Q: What does r2SCAN give for Al2GaNb (I-4m2)?
A: The average QTAIM charge of Nb is -0.19 e, the average QTAIM charge of Ga is -1.02 e and the average QTAIM charge of Al is 0.60 e.

Task: estimate the r2SCAN result for Pd3YLa (Cmcm).
Answer: average QTAIM charge of La 1.60 e, average QTAIM charge of Y 1.68 e and average QTAIM charge of Pd -1.10 e

Q: What does r2SCAN+rVV10 give for La10Sb3Te3 (P-62m)?
A: The average QTAIM charge of La is 1.00 e, the average QTAIM charge of Sb is -1.76 e and the average QTAIM charge of Te is -1.50 e.

Q: What does r2SCAN give for SbP3O9 (C222_1)?
A: The average QTAIM charge of Sb is 2.26 e, the average QTAIM charge of P is 3.88 e and the average QTAIM charge of O is -1.55 e.

Q: What does r2SCAN give for Ba3Mg2Ag4Zn2 (P-3m1)?
A: The average QTAIM charge of Ba is 1.21 e, the average QTAIM charge of Mg is 1.24 e, the average QTAIM charge of Ag is -1.35 e and the average QTAIM charge of Zn is -0.35 e.

Task: estimate the r2SCAN result for Zn7AuCu5 (Imm2).
Answer: average QTAIM charge of Cu -0.19 e, average QTAIM charge of Au -0.49 e and average QTAIM charge of Zn 0.20 e

Q: What does r2SCAN give for La2Ge3Si (Imm2)?
A: The average QTAIM charge of La is 1.48 e, the average QTAIM charge of Ge is -0.79 e and the average QTAIM charge of Si is -0.59 e.

Task: estimate the r2SCAN result for MnNb4C2S4 (P2/m).
Answer: average QTAIM charge of Mn 1.27 e, average QTAIM charge of Nb 1.71 e, average QTAIM charge of C -1.90 e and average QTAIM charge of S -1.08 e

Task: estimate the r2SCAN result for Zn9PdIr2 (P4/mmm).
Answer: average QTAIM charge of Ir -1.02 e, average QTAIM charge of Pd -0.61 e and average QTAIM charge of Zn 0.29 e

Q: What does r2SCAN give for MgSi23 (Pm-3n)?
A: The average QTAIM charge of Mg is 1.23 e and the average QTAIM charge of Si is -0.05 e.

Q: What does r2SCAN+U+rVV10 give for CuSiF6·4H2O (P2_1/c)?
A: The average QTAIM charge of Cu is 1.37 e, the average QTAIM charge of H is 0.65 e, the average QTAIM charge of Si is 3.41 e, the average QTAIM charge of O is -1.21 e and the average QTAIM charge of F is -0.86 e.

Task: estimate the r2SCAN result for Ga3Pt2La3 (P-62m).
Answer: average QTAIM charge of La 1.46 e, average QTAIM charge of Pt -1.46 e and average QTAIM charge of Ga -0.49 e

Q: What does r2SCAN+rVV10 give for C12H10CdCl2N2O6 (P2_1/c)?
A: The average QTAIM charge of N is -1.33 e, the average QTAIM charge of H is 0.33 e, the average QTAIM charge of Cd is 1.37 e, the average QTAIM charge of C is 0.50 e, the average QTAIM charge of O is -1.26 e and the average QTAIM charge of Cl is -0.22 e.

Q: What does r2SCAN give for Y3PdAg (P-1)?
A: The average QTAIM charge of Y is 1.35 e, the average QTAIM charge of Pd is -2.26 e and the average QTAIM charge of Ag is -1.80 e.

Task: estimate the r2SCAN+rVV10 result for C34H35N3O2 (P1).
Answer: average QTAIM charge of C 0.12 e, average QTAIM charge of H 0.06 e, average QTAIM charge of O -1.23 e and average QTAIM charge of N -1.15 e

Q: What does r2SCAN give for Ga3Ag4Mg (C2/m)?
A: The average QTAIM charge of Mg is 1.58 e, the average QTAIM charge of Ag is -0.37 e and the average QTAIM charge of Ga is -0.04 e.

Q: What does r2SCAN give for Sn4RhNi2 (R-3m)?
A: The average QTAIM charge of Ni is -0.46 e, the average QTAIM charge of Rh is -0.76 e and the average QTAIM charge of Sn is 0.42 e.

Task: estimate the r2SCAN+rVV10 result for C12H15NO2 (P2_1).
Answer: average QTAIM charge of C 0.26 e, average QTAIM charge of H 0.04 e, average QTAIM charge of O -1.23 e and average QTAIM charge of N -1.28 e

Task: estimate the r2SCAN result for Sc5PS5 (C2/m).
Answer: average QTAIM charge of Sc 1.75 e, average QTAIM charge of P -1.86 e and average QTAIM charge of S -1.38 e

Task: estimate the r2SCAN result for Mg3CaBa4 (Pmmm).
Answer: average QTAIM charge of Ba 0.83 e, average QTAIM charge of Ca 0.11 e and average QTAIM charge of Mg -1.15 e

Task: estimate the r2SCAN+U+rVV10 result for Mn2SrCsCl8 (P-3).
Answer: average QTAIM charge of Cs 0.89 e, average QTAIM charge of Sr 1.63 e, average QTAIM charge of Mn 1.48 e and average QTAIM charge of Cl -0.68 e

Task: estimate the r2SCAN result for Ag5Zn (Cm).
Answer: average QTAIM charge of Ag -0.06 e and average QTAIM charge of Zn 0.29 e

Q: What does r2SCAN give for CuScOS (P2221)?
A: The average QTAIM charge of Cu is 0.36 e, the average QTAIM charge of Sc is 2.03 e, the average QTAIM charge of O is -1.36 e and the average QTAIM charge of S is -1.02 e.

Task: estimate the r2SCAN result for SrLuAgS3 (C2/m).
Answer: average QTAIM charge of Ag 0.37 e, average QTAIM charge of Sr 1.55 e, average QTAIM charge of Lu 2.00 e and average QTAIM charge of S -1.31 e

Task: estimate the r2SCAN result for Sn2NiBaGe (I4mm).
Answer: average QTAIM charge of Ba 1.21 e, average QTAIM charge of Ni -0.50 e, average QTAIM charge of Sn -0.06 e and average QTAIM charge of Ge -0.58 e

Q: What does r2SCAN+U give for PuAm2O6 (P-3m1)?
A: The average QTAIM charge of Pu is 2.52 e, the average QTAIM charge of Am is 2.35 e and the average QTAIM charge of O is -1.20 e.

Task: estimate the r2SCAN result for Ba4CuZn3 (Pmm2).
Answer: average QTAIM charge of Ba 0.98 e, average QTAIM charge of Cu -1.05 e and average QTAIM charge of Zn -0.95 e

Task: estimate the r2SCAN result for Al2Au2Ba (I4/mmm).
Answer: average QTAIM charge of Ba 1.32 e, average QTAIM charge of Au -2.25 e and average QTAIM charge of Al 1.59 e

Task: estimate the r2SCAN result for CrNb (Pm-3m).
Answer: average QTAIM charge of Nb 0.34 e and average QTAIM charge of Cr -0.34 e

Q: What does r2SCAN give for VPdSrO5 (P-1)?
A: The average QTAIM charge of Sr is 1.67 e, the average QTAIM charge of Pd is 1.30 e, the average QTAIM charge of V is 2.23 e and the average QTAIM charge of O is -1.04 e.

Q: What does r2SCAN+rVV10 give for C8H6Br2Cu2N4 (P2_1/c)?
A: The average QTAIM charge of Cu is 0.72 e, the average QTAIM charge of C is 0.28 e, the average QTAIM charge of N is -0.76 e, the average QTAIM charge of H is 0.11 e and the average QTAIM charge of Br is -0.63 e.

Q: What does r2SCAN give for RhNi2Sc3 (P4/mmm)?
A: The average QTAIM charge of Sc is 1.51 e, the average QTAIM charge of Ni is -1.45 e and the average QTAIM charge of Rh is -1.63 e.